First-principles data

We ran r²SCAN on the neutral Li vacancy (site 2 of 3) in At6LaLi3 (C2) (30-atom cell) and found that its average outward displacement of the defect's nearest neighbors is 0.047 Å and its maximum host-atom displacement Δr_max is 0.079 Å.

When the neutral Rh vacancy (next to 7 Pt, 4 Rh and 1 Ta) in Pt5Rh6Ta (Cmmm) (36-atom cell) is calculated with r²SCAN, the average outward displacement of the defect's nearest neighbors is -0.029 Å and the maximum host-atom displacement Δr_max is 0.077 Å.

We ran GGA-PBEsol on a neutral Cr vacancy in BiCrF6 (R-3) (32-atom cell) and found that its average outward displacement of the defect's nearest neighbors is 0.448 Å and its maximum host-atom displacement Δr_max is 0.504 Å.

We ran r²SCAN+D3(BJ) on the neutral In vacancy (site 2 of 4) in ordered InSe0.5S0.5 (P6_3mc) (48-atom cell) and found that its average outward displacement of the defect's nearest neighbors is 0.068 Å and its maximum host-atom displacement Δr_max is 1.200 Å.

When the neutral Mg vacancy (next to 6 Mg and 6 Sc) in Mg5Sc4 (I4/mmm) (27-atom cell) is calculated with r²SCAN, the average outward displacement of the defect's nearest neighbors is -0.019 Å and the maximum host-atom displacement Δr_max is 0.208 Å.

We ran r²SCAN on a neutral Sr vacancy in Sr2Pt3AgAl4 (P-4m2) (30-atom cell) and found that its average outward displacement of the defect's nearest neighbors is -0.047 Å and its maximum host-atom displacement Δr_max is 0.121 Å.

We ran HSE on a neutral Zn-on-Hg antisite in HgZnS2 (R3m) (28-atom cell) and found that its average outward displacement of the defect's nearest neighbors is -0.169 Å and its maximum host-atom displacement Δr_max is 0.191 Å.

When the neutral O vacancy (site 1 of 2) in Nb3O6W (P1) (30-atom cell) is calculated with r²SCAN (remark: doubtful: the cells may differ in a second way, such as a distortion that only some of them made, so their differences needn't come from the stated change), the average outward displacement of the defect's nearest neighbors is -0.142 Å and the maximum host-atom displacement Δr_max is 0.267 Å.

When a neutral C-on-B antisite in Zr6B2CS3 (P-1) (36-atom cell) is calculated with r²SCAN, the average outward displacement of the defect's nearest neighbors is -0.037 Å and the maximum host-atom displacement Δr_max is 0.046 Å.

We ran r²SCAN on the neutral Si vacancy (site 3 of 4) in C3Si7 (I-4m2) (50-atom cell) (remark: doubtful: the result may have an error that comes from the set-up or the analysis) and found that its average outward displacement of the defect's nearest neighbors is -0.032 Å.

When a neutral N antisite on the C site in C2N5Zr7 (P-1) (28-atom cell) is calculated with r²SCAN, the average outward displacement of the defect's nearest neighbors is 0.014 Å and the maximum host-atom displacement Δr_max is 0.026 Å.

When the neutral Y vacancy (11-fold site) in Bi2GaY6 (P-62m) (27-atom cell) is calculated with r²SCAN, the average outward displacement of the defect's nearest neighbors is -0.024 Å and the maximum host-atom displacement Δr_max is 0.269 Å.

When a neutral Sn antisite on the Te site in In2SnTe (I-42d) (32-atom cell) is calculated with r²SCAN, the average outward displacement of the defect's nearest neighbors is -0.084 Å and the maximum host-atom displacement Δr_max is 0.136 Å.

We ran r²SCAN on the neutral Rh vacancy in Cr2NRh (P-6m2) (36-atom cell) and found that its average outward displacement of the defect's nearest neighbors is -0.003 Å and its maximum host-atom displacement Δr_max is 0.042 Å.

We ran r²SCAN on a neutral Hf-on-Nb antisite (site 1 of 3) in HfNb5C4 (P-1) (30-atom cell) and found that its average outward displacement of the defect's nearest neighbors is 0.031 Å and its maximum host-atom displacement Δr_max is 0.032 Å.

We ran r²SCAN on the neutral C vacancy (site 1 of 4) in ordered Ge0.75Si0.25C (Pm) (32-atom cell) and found that its average outward displacement of the defect's nearest neighbors is 0.492 Å and its maximum host-atom displacement Δr_max is 0.783 Å.

We ran r²SCAN on the neutral Ca vacancy in CaInLa2 (P4/mmm) (32-atom cell) and found that its average outward displacement of the defect's nearest neighbors is -0.179 Å and its maximum host-atom displacement Δr_max is 0.382 Å.

When a neutral Co antisite on the Fe site in CoFeZr4 (I422) (24-atom cell) is calculated with r²SCAN, the average outward displacement of the defect's nearest neighbors is 0.004 Å and the maximum host-atom displacement Δr_max is 0.038 Å.

When a neutral Se vacancy (site 2 of 3) in Cd5HgSe3Te3 (P3m1) (36-atom cell) is calculated with HSE, the average outward displacement of the defect's nearest neighbors is -0.312 Å and the maximum host-atom displacement Δr_max is 0.977 Å.

We ran r²SCAN on the neutral N vacancy (site 2 of 4) in N7Sc4Y3 (Immm) (28-atom cell) and found that its average outward displacement of the defect's nearest neighbors is 0.078 Å and its maximum host-atom displacement Δr_max is 0.141 Å.

When a neutral Fr vacancy in Fr2AsOF5 (I4mm) (36-atom cell) is calculated with r²SCAN, the average outward displacement of the defect's nearest neighbors is 0.140 Å and the maximum host-atom displacement Δr_max is 0.297 Å.

When a neutral As vacancy (3-fold site) in Sr3Cu4As4 (P-3m1) (33-atom cell) is calculated with r²SCAN, the average outward displacement of the defect's nearest neighbors is 0.063 Å and the maximum host-atom displacement Δr_max is 0.064 Å.

We ran r²SCAN on the neutral N vacancy (next to 3 Al, 2 Ga and 1 In) in Al2GaInN4 (C2/m) (32-atom cell) and found that its average outward displacement of the defect's nearest neighbors is 0.010 Å and its maximum host-atom displacement Δr_max is 0.511 Å.

When a neutral In vacancy (site 6 of 8) in In8P5As3 (P3m1) (48-atom cell) is calculated with r²SCAN, the average outward displacement of the defect's nearest neighbors is -0.163 Å and the maximum host-atom displacement Δr_max is 0.392 Å.